First-principles data

* bare monoclinic-phase ZrO2 (-111) substrate, surface Zr atom (bonded to 6 O, and to O of the adsorbate; 1.3 Å below the adsorbate-free surface's top heavy atom) beside intact adsorbed AlMe2(OiPr), 0.75 nm⁻² coverage: r²SCAN ΔSCF on r²SCAN+rVV10 geometries (remark: its lab check passed, but had no case like this; less sure for a transition metal in a compound) Zr 3d5/2 chemical shift referenced to the substrate's own Zr 3d5/2 line 0.06 eV, Zr 3d5/2 XPS shift due to initial-state effects, measured from the substrate's own peak -0.01 eV, final-state (screening) contribution to the Zr 3d5/2 binding energy shift from the substrate line 0.07 eV